Simulation summary

When an ordered alloy with Y substituting for 1 of 6 Al atoms in AlN (P6$_3$mc, #186) (wurtzite phase, neutral Al$_5$YN$_6$ cell with P31m symmetry, sheared on the (10-10) plane in the [-12-10] direction, all other stresses relaxed to zero) is calculated with r2SCAN, the interatomic distance of the most elongated Al-N neighbor pair at 0% applied shear strain is 1.845 Å, the interatomic distance of the most elongated Al-N neighbor pair at 1.4% applied shear strain is 1.850 Å, the interatomic distance of the most elongated Al-N neighbor pair at 3.5% applied shear strain is 1.857 Å, the interatomic distance of the most elongated Al-N neighbor pair at 7% applied shear strain is 1.871 Å, the interatomic distance of the most elongated Al-N neighbor pair at 10.5% applied shear strain is 1.887 Å and the interatomic distance of the most elongated Al-N neighbor pair at 14% applied shear strain is 1.904 Å.